Calculated properties

Compound, Space group, Case, Functional, Remark, Result
α-quartz silica, -, "nitrogen atom occupying an oxygen lattice site complexed with a magnesium atom occupying a silicon lattice site, charge-state-specific ground-state geometry", DD-r2SCAN, the supercell may bias an open shell's anisotropy; depends on the cell's size; not checked against measurements, "lowest principal value of the defect elastic dipole, q = +1, Fermi energy at the valence-band maximum (expansion positive) -21.6 eV; intermediate principal double-force moment of the defect (elastic dipole, positive = expansive), charge +1, Fermi level at the top of the valence band 5.5 eV; largest principal value of the elastic dipole tensor in charge state +1 with the Fermi level at the VBM (positive for lattice expansion) 5.7 eV"
HfO2, Pca21, "Mg on Hf's site next to Ti on Hf's site, in its lowest form at each charge", HSE06, the pair may not be bound; the supercell may bias an open shell's anisotropy; not checked against measurements, "lowest principal value of the defect elastic dipole, q = -3, Fermi energy at the valence-band maximum (expansion positive) -0.5 eV; intermediate principal double-force moment of the defect (elastic dipole, positive = expansive), charge -3, Fermi level at the top of the valence band 7.5 eV; largest principal value of the elastic dipole tensor in charge state -3 with the Fermi level at the VBM (positive for lattice expansion) 9.0 eV"